Simulation summary

At the SG4 level, a (1 0 0)-oriented surface of tetragonal Ag$_{4}$BaPd$_{2}$ (I4/mmm) (t$_{film}$ = 7.0 Å) (remark: doubtful: it includes the strain energy of another functional's geometry) shows a surface energy per unit area of 0.93 J/m².

At the HSE06 level, a (1 0 0)-oriented surface of tetragonal Au$_{5}$Ba$_{2}$Ga (I4mm) (t$_{film}$ = 13.0 Å) (remark: doubtful: it includes the strain energy of another functional's geometry) shows a surface energy per unit area of 0.64 J/m².

At the r2SCAN level, a (1 0 0)-oriented surface of monoclinic BiCuMnSe$_{3}$ (P2$_{1}$/m) (t$_{film}$ = 15.1 Å) (remark: not the ground state) shows a surface energy per unit area of 0.19 J/m².

According to r2SCAN, a (0 1 0)-oriented surface of orthorhombic FH$_{3}$K$_{2}$Mg (Immm) (t$_{film}$ = 10.1 Å) has a surface energy per unit area of 0.43 J/m².